First-principles data

Formula  Space group  Theory  Degree of current spin polarization (negative when minority-spin dominated) [%]  Smallest principal value of the plasma frequency tensor [eV]  Largest principal plasma frequency [eV]  ρλ product [10⁻¹⁶ Ω m²]  (ρλ)_min (best transport axis) [10⁻¹⁶ Ω m²]  ρ0λ along the worst transport axis [10⁻¹⁶ Ω m²]
Cu5Te4  Amm2  r2SCAN  0.00  2.77  4.61  18.0  13.3  34.1
L12 Cu3Al  Pm-3m, cubic  r2SCAN  0.00  9.27  9.27  6.9  6.9  6.9